First-principles data

orthorhombic MoGeSi (Pmn21, no. 31), aluminum substitutional on germanium (10-fold site), with 25% aluminum by DFT-PBE => density of states N(E) averaged over approximately EF ± 0.4 eV 0.259 states/eV per atom
tetragonal Co3NiSi8 (I4/mmm, no. 139), neutral cobalt-site vacancy (site 1 of 2), 24 atoms/cell by rev-vdW-DF2 => density of states N(E) averaged over approximately EF ± 0.4 eV 0.281 states/eV per atom
Hf3NbN4 (Pm-3m), Se substituting for N (next to 4 Hf and 2 Nb), 12.5% Se by DFT-r2SCAN => density of states N(E) averaged over approximately EF ± 0.4 eV 0.413 states/eV per atom
trigonal In3PSb2 (P3m1, no. 156) by PBE+SOC => density of states N(E) averaged over approximately EF ± 0.4 eV 0.074 states/eV per atom
C49 TiSi2, gallium substitutional on silicon (12-fold site), with 12.5% gallium by DFT-PBEsol => density of states N(E) averaged over approximately EF ± 0.4 eV 0.278 states/eV per atom
trigonal HfTiPtSe6 (P3m1, no. 156), neutral platinum on the titanium site, 36 atoms/cell by PBE+D3(BJ) => density of states N(E) averaged over approximately EF ± 0.4 eV 0.232 states/eV per atom
cubic ordered Hf0.5Zr0.5Mo2 (F-43m, no. 216) by DFT-PBEsol => density of states N(E) averaged over approximately EF ± 0.4 eV 0.600 states/eV per atom
rhombohedral CoSi2 (R-3m, no. 166), gold substitutional on cobalt, (111)-oriented, in-plane biaxial strain of -1%, 1 of 8 sites doped by DFT-PBEsol => density of states N(E) averaged over approximately EF ± 0.4 eV 0.281 states/eV per atom
orthorhombic ordered Sn0.5Ge0.5ScInSe4 (C222, no. 21) by DFT-PBE => density of states N(E) averaged over approximately EF ± 0.4 eV 0.232 states/eV per atom
Mg2AuCu3 (R-3m), neutral Cu vacancy, under -0.75% of biaxial strain in the (0001) plane ({111} on the underlying cubic axes), 24-atom cell by WC => density of states N(E) averaged over approximately EF ± 0.4 eV 0.358 states/eV per atom
inverse Heusler Mn2RuSi (F-43m, no. 216), neutral ruthenium on the silicon site, 32 atoms/cell by DFT-PBEsol (remark: doubtful) => density of states N(E) averaged over approximately EF ± 0.4 eV 0.657 states/eV per atom, spin polarization near EF 45.99 %, total spin magnetic moment of the cell 15.76 μ_B, largest atomic spin magnetic moment 2.540 μ_B
L12 CoNi3 (Pm-3m), neutral Ni vacancy, 32-atom cell by DFT-PBEsol => density of states N(E) averaged over approximately EF ± 0.4 eV 1.402 states/eV per atom, spin polarization near EF -72.13 %, total spin magnetic moment of the cell 28.61 μ_B, largest atomic spin magnetic moment 1.739 μ_B
monoclinic TaNb3PN3 (Pm, no. 6) by DFT-PBEsol (remark: doubtful: the average over energy may be far from the value at the Fermi level itself, and can even change the other way) => density of states N(E) averaged over approximately EF ± 0.4 eV 0.155 states/eV per atom
trigonal HfB2 (P-3m1, no. 164), neutral nitrogen at an interstitial site, 54 atoms/cell by DFT-PBEsol => density of states N(E) averaged over approximately EF ± 0.4 eV 0.120 states/eV per atom
tetragonal In (I4/mmm, no. 139) by DFT-r2SCAN => density of states N(E) averaged over approximately EF ± 0.4 eV 0.416 states/eV per atom
rock-salt NbC (Fm-3m), Hf substituting for Nb, 1 in 16 by DFT-PBEsol => density of states N(E) averaged over approximately EF ± 0.4 eV 0.355 states/eV per atom